First-principles data

Cd2ZnSe2S [Cmc2_1] / perturbation theory (r2SCAN) / high-frequency dielectric constant used as input to AMSET: 6.1
MgBeSi2P4 [I-4] / perturbation theory (r2SCAN) / high-frequency dielectric constant used as input to AMSET: 8.3
epsilon-Ag2V4O11 / perturbation theory (r2SCAN) / high-frequency dielectric constant used as input to AMSET: 6.5
Na3BP2 [P21/c] / perturbation theory (r2SCAN) / high-frequency dielectric constant used as input to AMSET: 4.5
ordered InAs0.25P0.75 [Amm2] / perturbation theory (r2SCAN) / high-frequency dielectric constant used as input to AMSET: 10.4
ZnBeO2 (zinc beryllium oxide) [I-42d] / perturbation theory (r2SCAN) / high-frequency dielectric constant used as input to AMSET: 3.6
Rb2CrO4 [Pnma] / perturbation theory (r2SCAN) / high-frequency dielectric constant used as input to AMSET: 2.7
SiTe2 [C2/c], temperature: 600, bands: hse06, carriers: holes, doping: 19 / perturbation theory (r2SCAN) / high-frequency dielectric constant used as input to AMSET: 9.2
ordered Cd0.2Zn0.8Te [I-4], temperature: 600, bands: hse06, carriers: electrons, doping: 19 / perturbation theory (r2SCAN) / high-frequency dielectric constant used as input to AMSET: 7.8
CsLa2CuSe4 (cesium lanthanum copper selenide) [Cmcm] / perturbation theory (r2SCAN) / high-frequency dielectric constant used as input to AMSET: 6.2
Cd3BeS4 (cadmium beryllium sulfide) [Pmn2_1], temperature: 900, bands: hse06, carriers: holes, doping: 19 / perturbation theory (r2SCAN) / high-frequency dielectric constant used as input to AMSET: 5.4
MgSnAsP [I2_12_12_1] / perturbation theory (r2SCAN) / high-frequency dielectric constant used as input to AMSET: 8.8
La3CuSiSe7 [P63] / perturbation theory (r2SCAN) / high-frequency dielectric constant used as input to AMSET: 7.6
kesterite Cu2BeSnS4, temperature: 600, bands: hse06, carriers: holes, doping: 19 / perturbation theory (r2SCAN) / high-frequency dielectric constant used as input to AMSET: 8.4
BaU2O7 (barium uranium oxide) [I4_1/amd] / perturbation theory (r2SCAN) / high-frequency dielectric constant used as input to AMSET: 4.3
foordite SnNb2O6 / perturbation theory (r2SCAN) / high-frequency dielectric constant used as input to AMSET: 6.2
SrCu2GeS4 [I-42m] / perturbation theory (r2SCAN) / high-frequency dielectric constant used as input to AMSET: 7.0
MgMoN2 (magnesium molybdenum nitride) [P6_3/mmc] / perturbation theory (r2SCAN) / high-frequency dielectric constant used as input to AMSET: 11.2
NbI2Br2 [Immm] / perturbation theory (r2SCAN) / high-frequency dielectric constant used as input to AMSET: 6.3
CdSiAsP [I2_12_12_1] / perturbation theory (r2SCAN) / high-frequency dielectric constant used as input to AMSET: 10.4
Sr3P2 (strontium phosphide) [I-42d] / perturbation theory (r2SCAN) / high-frequency dielectric constant used as input to AMSET: 8.0
ordered SnTe0.25S0.75 [Pm], temperature: 600, bands: hse06, carriers: electrons, doping: 19 / perturbation theory (r2SCAN) / high-frequency dielectric constant used as input to AMSET: 15.2
W2SbAs3O12 [Pm] / perturbation theory (r2SCAN) / high-frequency dielectric constant used as input to AMSET: 4.7
ordered CdTe0.5S0.5 [R3m] / perturbation theory (r2SCAN) / high-frequency dielectric constant used as input to AMSET: 6.9
gamma-In2Se3 / perturbation theory (r2SCAN) / high-frequency dielectric constant used as input to AMSET: 6.8
AgGa5Te8 (silver gallium telluride) [P-42m] / perturbation theory (r2SCAN) / high-frequency dielectric constant used as input to AMSET: 10.0
Rb2As3 (rubidium arsenide) [Fmmm] / perturbation theory (r2SCAN) / high-frequency dielectric constant used as input to AMSET: 5.2
SnGeO3 [R-3] / perturbation theory (r2SCAN) / high-frequency dielectric constant used as input to AMSET: 4.4
Sr2ZnS3 (strontium zinc sulfide) [Pnma] / perturbation theory (r2SCAN) / high-frequency dielectric constant used as input to AMSET: 4.9
ZnInAsSe [Pmn2_1], temperature: 900, bands: hse06, carriers: electrons, doping: 19 / perturbation theory (r2SCAN) / high-frequency dielectric constant used as input to AMSET: 9.1
olivine-type Mg2GeSe4 / perturbation theory (r2SCAN) / high-frequency dielectric constant used as input to AMSET: 6.0
CaBi2Se4 (calcium bismuth selenide) [R-3m], temperature: 900, bands: hse06, carriers: electrons, doping: 19 / perturbation theory (r2SCAN) / high-frequency dielectric constant used as input to AMSET: 10.4